Simulation summary

r²SCAN+rVV10 gives a sheet of VSnSe4 (P2/m) (2 layers) a workfunction of 5.90 eV.

RPBE gives a two-dimensional (2D) nanosheet of 3R-niobium(IV) sulfide (3L) a workfunction of 6.01 eV.